Simulation summary

We ran HSEsol on a freestanding sheet of As4Se4BrClI2 (+0.75% uniaxial strain along a shortest lattice vector) (remark: doubtful: the k-points may have missed a band edge, or a crossing of bands) and found that its conduction band minimum below the vacuum level is 4.03 eV.
When a freestanding sheet of Cd2SSe is calculated with DFT-PBEsol (remark: doubtful), the conduction band minimum below the vacuum level is 4.63 eV.
We ran HSE06@PBE on a sheet of WSeTe (remark: doubtful) and found that its conduction band minimum below the vacuum level is 3.65 eV.
When a sheet of ZrPtS2Se2 (+0.75% uniaxial strain in its plane, at right angles to a shortest lattice vector) is calculated with revPBE (remark: doubtful), the conduction band minimum below the vacuum level is 4.68 eV.
When a freestanding sheet of Ga2SeS is calculated with r2SCAN+rVV10 (remark: doubtful), the conduction band minimum below the vacuum level is 3.72 eV.
We ran rSCAN on a freestanding sheet of Bi2Sb4Te9 and found that its conduction band minimum below the vacuum level is 4.42 eV.
When a freestanding sheet of GeBi2Te4 is calculated with DFT-PBE, the conduction band minimum below the vacuum level is 4.23 eV.
When a sheet of GeSSe is calculated with HSE03, the conduction band minimum below the vacuum level is 5.58 eV.
When a freestanding sheet of Bi2SSeTe is calculated with PBE+D3 (remark: doubtful), the conduction band minimum below the vacuum level is 5.03 eV.
When a sheet of TiS2 (on the lattice of TiSe2) is calculated with DFT (r2SCAN), the conduction band minimum below the vacuum level is 5.74 eV.
When a freestanding sheet of Mg2SiSe6S (+1.5% biaxial strain in its plane) is calculated with hybrid DFT (HSE06) (remark: doubtful: the cells may differ in a second way, such as a distortion that only some of them made, so their differences needn't come from the stated change), the conduction band minimum below the vacuum level is 4.92 eV.
When a freestanding sheet of HfTiO6 is calculated with DFT-PBEsol (remark: doubtful), the conduction band minimum below the vacuum level is 6.05 eV.
When a freestanding sheet of WMoSe4 is calculated with DFT (r2SCAN), the conduction band minimum below the vacuum level is 3.89 eV.
When a sheet of H2CdO2 is calculated with DFT (r2SCAN), the conduction band minimum below the vacuum level is 1.78 eV.
When a freestanding sheet of BaSn3O4 (on the lattice of PbSn3O4) is calculated with HSE06@PBE (remark: doubtful), the conduction band minimum below the vacuum level is 1.14 eV.
When a freestanding sheet of BN (+1% biaxial strain in its plane) is calculated with DFT (r2SCAN), the conduction band minimum below the vacuum level is 0.81 eV.
We ran LAK on a freestanding sheet of PTeAsSe2 (+6% uniaxial strain in its plane, at right angles to a shortest lattice vector, other dimensions held) (remark: doubtful) and found that its conduction band minimum below the vacuum level is 4.58 eV.
We ran DFT-PBE on a freestanding sheet of Hf3Zr2S10 (+1.5% uniaxial strain along a shortest lattice vector) and found that its conduction band minimum below the vacuum level is 5.16 eV.
When a freestanding sheet of HfSnS2Se2 (+1% uniaxial strain in its plane, at right angles to a shortest lattice vector) is calculated with MS2 (remark: doubtful), the conduction band minimum below the vacuum level is 6.16 eV.
We ran DFT (LDA) on a freestanding sheet of SnPtSe4 and found that its conduction band minimum below the vacuum level is 4.85 eV.
When a freestanding sheet of ScAsSe2Te is calculated with HSE06+D3(BJ) (remark: doubtful), the conduction band minimum below the vacuum level is 4.04 eV.
When a freestanding sheet of ScGe2SbS5 is calculated with LAK (remark: doubtful), the conduction band minimum below the vacuum level is 5.53 eV.
We ran optB86b-vdW on a freestanding sheet of WMoS2Se2 (+1.5% biaxial strain in its plane) and found that its conduction band minimum below the vacuum level is 4.35 eV.
We ran hybrid DFT (HSE06) on a freestanding sheet of Sn2SiGeSe8 and found that its conduction band minimum below the vacuum level is 5.55 eV.
When a freestanding sheet of Bi2Te3 (+2% biaxial strain in its plane) is calculated with HSE06@PBE, the conduction band minimum below the vacuum level is 4.63 eV.
We ran DFT-PBE on a freestanding sheet of ZrPtS4 (+1.6% uniaxial strain along a shortest lattice vector) and found that its conduction band minimum below the vacuum level is 5.25 eV.
When a freestanding sheet of AgP2BiSe6 is calculated with DFT-PBE (remark: doubtful), the conduction band minimum below the vacuum level is 4.27 eV.
We ran DFT-PBE on a sheet of GeBi2S2Te2 (+1.6% uniaxial strain in its plane, at right angles to a shortest lattice vector) (remark: doubtful) and found that its conduction band minimum below the vacuum level is 4.88 eV.
When a freestanding sheet of In2TeSe is calculated with SCAN, the conduction band minimum below the vacuum level is 3.80 eV.
We ran PBE0@PBE on a freestanding sheet of MoSSe (+2% biaxial strain in its plane) (remark: doubtful) and found that its conduction band minimum below the vacuum level is 3.24 eV.
We ran DFT-PBE on a freestanding sheet of GeSe (-3% biaxial strain in its plane) and found that its conduction band minimum below the vacuum level is 3.73 eV.
We ran DFT-PBE on a freestanding sheet of HfTiAs2Br2 (+2% biaxial strain in its plane) (remark: doubtful) and found that its conduction band minimum below the vacuum level is 3.90 eV.